When neutral interstitial O in BaPtBiO₆ (space group No. 149) (pure-element reservoirs, 27-atom supercell) is calculated with DFT-PBEsol, the ΔE_f is 0.49 eV.

When neutral P on the Sb site (site 2 of 2) in ordered InP₀.₅Sb₀.₅ (space group No. 1) (pure-element reservoirs, 36-atom supercell) is calculated with SCAN+rVV10 (remark: doubtful: it includes the strain energy of another functional's geometry), the ΔE_f is -0.05 eV.